Calculated properties

1. HfNbO4 (P-4m2, tetragonal), +2.4% uniaxial strain along [001]: PET-OMAD-S (machine-learned potential) energy relative to the unstrained cell 4.931 meV/atom, uniaxial stress, positive in tension 5.969 GPa
2. WMoO6 (P4mm), +0.75% biaxial strain in the (001) plane: DFT (PBE) energy relative to the unstrained cell 1.843 meV/atom, mean in-plane stress, positive in tension 2.895 GPa
3. Ca3P2As4I4 (P3m1, trigonal): DFT (PBE) density 3.529 g/cm³, mean distance to the nearest neighbour 2.601 Å, lattice constant a 6.956 Å, lattice constant c 11.11 Å, mean distance from the Ca site to its first shell of neighbours 3.387 Å
4. SrCaTi2O6 (Fm-3m), on the lattice of SrPbTi2O6: DFT (PBE) mean distance to the nearest neighbour 2.142 Å, mean distance from the Ca site to its 12 nearest neighbours 2.797 Å